When Cd migration by the vacancy mechanism in Ti2CN (I41/amd) (an ordered alloy, on Ti's site, paired with a vacancy of Ti) is calculated with DFT (r2SCAN) (remark: this method missed its lab check), the activation energy for diffusion with a frozen-in vacancy concentration is 4.17 eV.
We ran hybrid DFT (HSE06) on Ga on Al's site next to Ti on Al's site in wurtzite AlN (P63mc) (charge 0, spin 1/2, about C1 symmetry, nucleus: Ti with 4 N at 1.96 to 2.05 Å, part of the defect and with the most spin) and found that its spin density integrated over the atom's Voronoi cell is 0.873 electrons, its net s-electron spin within the atom's projector augmented-wave sphere is 0.007 electrons, its p-projected spin magnetization within the atom's PAW sphere is 0.006 electrons and its integrated d spin density inside the atomic PAW sphere is 0.829 electrons.
We ran r2SCAN+rVV10 on CH$_4$ on fluorinated bixbyite Y$_2$O$_3$(111) (9.3 F/nm²) (undissociated, 0.52 molecules/nm²) (remark: not checked against measurements; one of several forms of this termination) and found that its E$_{slab}$+ads − E$_{slab}$ − E$_{ads}$,free is -0.21 eV.
When a C atom occupying a La lattice site ($\mathrm{C_{La}}$) in hexagonal lanthana (spin-polarized, total moment 2 μB at charge state +3 and 1 μB at charge state +2) is calculated with hybrid DFT (HSE06) (remark: the same atoms are lower as another defect; such energies were too low in their lab check), the vertical transition energy for radiative electron capture, initial charge state +3 is 3.56 eV.
We ran a mean-field microkinetic model on r2SCAN+rVV10//rev-vdW-DF2 (worse than guessing on published processes) on thermal ALD of HfN on Hf/N-terminated HfN(100) from Hf(N(CH3)2)4, then N2H4 (doses: 10 Pa for 2 s then 100 Pa for 10 s, with 5 s purges) (remark: this model missed its lab check; the model lacks some of a nitride's states, so a lack of growth may be false; growth from the precursor alone may be false; the model has no sink for the precursor's carbon, so any that stays limits growth; saturation is unsure, as dense layers rebuild the surface; no growth of HfN, with solid C favoured; that may be false, as this functional puts deposition too far uphill) and found that its net Hf GPC at 200 °C is 0.00 atoms/nm² and its net N GPC at 200 °C is 0.00 atoms/nm².
We ran ωB97X-D3(BJ) on the pre-reaction complex of the gas-phase protolysis AlH(CH$_3$)$_2$ + HN(CH$_3$)$_2$ → Al(N(CH$_3$)$_2$)(CH$_3$)$_2$ + H$_2$ (calculated as a singlet) and found that its scissile Al–H bond distance is 1.62 angstrom, its Mayer bond order (MBO) of the Al–H bond cleaved during the reaction is 0.95, its scissile H–N bond distance is 1.02 angstrom, its Mayer bond order (MBO) of the H–N bond cleaved during the reaction is 0.94, its distance between the Al and N atoms that become bonded in the reaction is 2.06 angstrom and its MBO of the Al–N bond that forms in the reaction is 0.48.
We ran rev-vdW-DF2 on a bilayer of ZrSSe (S-Zr-Se from the bottom) on GaSe in AbbA AbC stacking (stacking listed bottom to top, anions in uppercase, layers strained to a common in-plane lattice constant) (remark: not checked against measurements) and found that its Δφ (electrostatic potential in vacuum, above minus below) is -230.1 mV.
When the band of the O-H stretch of OH bonded to Hf (the 3rd highest in wavenumber of 3 such; one mode per cell) at the reacting site before the step Hf-O-H* + InMe3 → Hf-O-InMe2* + CH4 (earlier: HfCl4 binds at O-H and loses Cl as HCl, then H2O replaces the grafted group's Cl with OH, releasing HCl (three times)) on α-cristobalite SiO$_2$(101) surface with 4.9 single silanol groups per nm² (cell area 1.6 nm²) is calculated with DFT (PBEsol), the mean bond length ⟨r⟩ of the stretching bonds is 0.973 angstrom.
When the CH$_3$C(O)CHC(CH$_2$)O* + O* → CH$_2$C(O)CHC(CH$_2$)O* + OH* step on the (100) surface of Ir is calculated with rev-vdW-DF2 (remark: this method missed its lab check), the E$_{act}$ vs. separately adsorbed reactants is 0.89 eV.
We ran PBEsol ΔSCF on r2SCAN+rVV10 geometries on an F atom (in F4W; bonded to W; one of 2 alike) of the adsorbed product of the step WF5* → WF4* + F* (earlier: WF6 dissociates at its bond to F) on clean m-ZrO$_2$($\bar{1}$11) (areal coverage of 0.75 per square nanometer) (remark: its lab check passed, but had no case like this; the product may have lower forms) and found that its F 1s binding energy (referenced to the vacuum level of the adsorbate-free surface, calibrated to one measured line) is 690.64 eV.
We ran ωB97M-V/SMD//B3LYP-D4 on Zr(OH)$_3$–OZr(OH)$_3$ + H$_3$O⁺(aq) (Zr–O acid hydrolysis, ZrO$_2$ cluster model) (with 2 extra water molecules treated explicitly, 1 mol L⁻¹ etchant, via hydrolysis) (remark: this method missed its lab check; the metal has fewer neighbors than in many solids, so may react far more easily than its film; the metal may hold too few waters; ωB97M-V's barriers on metals are below measured ones; forms with a further bridge, which can be much lower, were left out) and found that its gas-phase ΔE$_{el}$ part of the activation Gibbs energy at 25 °C is 77.9 kJ mol⁻¹, its implicit solvation contribution to the free energy barrier at 25 °C is -30.8 kJ mol⁻¹, its zero-point energy contribution to the Gibbs free energy of activation at 25 °C is -1.1 kJ mol⁻¹, its ΔH$_{therm}$ contribution to ΔG‡(25 °C) is -1.7 kJ mol⁻¹ and its entropy correction (-TΔS) to the Gibbs activation energy at 25 °C is 2.3 kJ mol⁻¹.
When the reaction O(surface) + Cl2(g) → 2 Cl(surface) + 1/2 O2(g) on Cu$_2$O(111), initially unterminated, after 0.8 O/nm² were exchanged for 2 Cl each (1.24 nm² surface cell) is calculated with rev-vdW-DF2//r2SCAN+rVV10 (remark: not checked against measurements; a rebuilt layer, which a real surface needn't reach; its electronic state is in doubt), the mean ΔE$_{rxn}$ from zero up to this coverage is -2.32 eV.
When a Ni atom occupying a Ti lattice site ($\mathrm{Ni_{Ti}}$) in rutile (titania) (charge -1, spin 1/2, about C2h symmetry, nucleus: Ti with 6 O at 1.86 to 2.01 Å, 3.53 Å from the atom with the most spin, mean of 4 alike) is calculated with r2SCAN on HSE06 geometries, the spin density integrated over the atom's Voronoi cell is 0.015 electrons.
When Al(CH$_3$)$_3$ on acac-precovered Ru(10$\bar{1}$5) (1.8 acac/nm²) (1.69 nm² cell, acac: acetylacetonate) is calculated with optB88-vdW//rev-vdW-DF2 (remark: the same calculation in rev-vdW-DF2 missed its lab check on clean surfaces; an adsorbed state may be short-lived; it may split as it lands; the clean surface's cell may differ in width), the adsorption energy relative to that on the clean surface (positive = destabilized) is 0.03 eV.
We ran r2SCAN on HSE06 geometries on a Li atom occupying a Ga lattice site neighboring a Zn atom occupying a Ga lattice site ($\mathrm{Li_{Ga}}$–$\mathrm{Zn_{Ga}}$) in monoclinic gallium(III) oxide (charge 0, spin 1/2, on the Ga site with 4 O at a mean 1.84 Å and the Ga site with 4 O at a mean 1.84 Å, about C1 symmetry, nucleus: Ga with 6 O at 1.96 to 2.09 Å, 3.28 Å from the atom with the most spin) (remark: the isotropic part lacks core polarization; in a test radical the isotropic part was over 25% off the all-electron value) and found that its gallium-69 contact hyperfine constant is -33.8 MHz and its anisotropic part (A∥ − a$_{iso}$)/2 of the ⁶⁹Ga hyperfine interaction is -0.30 MHz.
We ran DFT (PBEsol) on gallium antimonide (GaSb) (F$\bar{4}$3m) (under (110)[001] shear, all other stress components relaxed) (remark: not checked against measurements) and found that its γ$_{eng}$ at τ$_{peak}$ is 26.8 %.